Computed values

Within r²SCAN + SOC, the potassium radium bismuth oxide KRaBiO4 [I4mm, no. 107] is found to have an E_g (r2SCAN+SOC) of 1.39 eV.
Within r²SCAN + SOC, C18H12O4S4 [P-1] is found to have an E_g (r2SCAN+SOC) of 2.34 eV.
the calcium magnesium sulfide Ca3MgS4 [P4/mmm, no. 123] was studied in r²SCAN + SOC, where its E_g (r2SCAN+SOC) equals 2.77 eV.
C14H15N5O6 [Pc, no. 7] was studied in r²SCAN + SOC, where its E_g (r2SCAN+SOC) equals 1.87 eV.
Within r²SCAN + SOC, the cesium thallium titanium selenide CsTlTiSe3 [C2/m, no. 12] is found to have an E_g (r2SCAN+SOC) of 1.54 eV.
Cu2CdGeTeSe3 [Cm] was studied in r²SCAN + SOC, where its E_g (r2SCAN+SOC) equals 0.09 eV.
Within r²SCAN + SOC, KH3F4 [R-3c, no. 167] is found to have an E_g (r2SCAN+SOC) of 8.52 eV.
Within r²SCAN + SOC, RaSeF6 [R-3m, no. 166] is found to have an E_g (r2SCAN+SOC) of 4.50 eV.
the sodium strontium iodide NaSrI3 [P-6, no. 174] was studied in r²SCAN + SOC, where its E_g (r2SCAN+SOC) equals 3.72 eV.
RuPS [P21] was studied in r²SCAN + SOC, where its E_g (r2SCAN+SOC) equals 1.10 eV.
Within r²SCAN + SOC, the copper mercury gallium sulfide CuHg2GaS4 [I-4, no. 82] is found to have an E_g (r2SCAN+SOC) of 0.15 eV.
CsSrAsSe4 [P21/m] was studied in r²SCAN + SOC, where its E_g (r2SCAN+SOC) equals 1.44 eV.